We ran MACE-MPA-0 (machine-learned potential) on trigonal Cd4As2S (P3m1, trigonal) (biaxially strained by -3% in the (0001) plane) and found that its average volume per atom is 29.3 A^3/atom.